First-principles data

Crystal	Symmetry	System	Theory	Remark	Result
In2Al2AsSb3	Amm2	-	MACE-MPA-0 (machine-learned potential)	-	ΔHf -0.17 eV atom⁻¹
Zr6CN5	Cmmm	-	MACE-MPA-0 (machine-learned potential)	without LO-TO splitting	top zone-centre optical mode 502 cm-1
Ge3Si3N8	R-3m	-	PBE	-	calculated largest energy gap near the Fermi level 2.627 eV; calculated E_gap (HOMO-LUMO) 2.627 eV
Ta2CP	P4/mmm	-	PBE+rVV10L	doubtful: it includes the strain energy of another functional's geometry	energy of mixing ΔE_mix (reference states: TaC and TaP, both in space group Fm-3m) 341.9 meV atom⁻¹
NaAsF6	Fm-3m	-	PBEsol+D3	-	calculated band gap 4.59 eV
MgZrN2(11-20) surface	R-3m	t_film = 9.7 Å	HSE06	-	calculated band gap 2.35 eV
Ti2PtNiSi2	P21/m	(010) surface, 5.6 Å film	PBEsol	-	E_vac − EF 4.59 eV
Co2PdNi	Pmmm	(110) surface, 8.3 Å film	PBE	-	density of electronic states g(E) within roughly 0.2 eV on either side of the Fermi level 1.190 states/eV per atom; spin polarization near EF -77.00 %; largest atomic spin magnetic moment 1.866 μB
InAlO3	P63/mmc	(10-10) surface, 8.5 Å film	HSE06	-	calculated smallest valence-to-conduction band gap at the same k-point 3.046 eV
WSSe	Cm	2D sheet, 1 monolayer	PBE+D3(BJ)	-	ionisation energy 5.31 eV
TiTa2Si6(001) surface	C222	t_film = 6.6 Å	PBEsol	-	E_vac − EF 4.21 eV
B2 MnPd	Pm-3m	(110) surface, 17.4 Å film	LDA	not the ground state	magnetization M 2.18 Bohr magnetons per atom
Ba3SrNb2O9	P-3m1	substitutional Mo on the Nb site, 1/4 substitution	PBE	doubtful	total magnetization of the cell 1 μB; largest atomic spin magnetic moment 0.405 μB
Sc5InN6	P-3m1	neutral vacancy on the Sc sublattice (site 3 of 3), 48-atom supercell	BLYP	doubtful: the moment doesn't fit the electron count, so bands are partly filled on this k-mesh	total magnetization of the cell 0.875 μB; largest atomic spin magnetic moment 0.110 μB
MnFeCo2(110) surface	P4mm	t_film = 6.9 Å	PBEsol	doubtful	density of electronic states g(E) within roughly 0.2 eV on either side of the Fermi level 1.474 states/eV per atom; spin polarization near EF -35.58 %; largest atomic spin magnetic moment 3.123 μB
Be2Zn2Se3Te	Pmm2	-	r2SCAN+D3(BJ)	doubtful	harmonic mean of the directional hole effective masses 0.438 m_e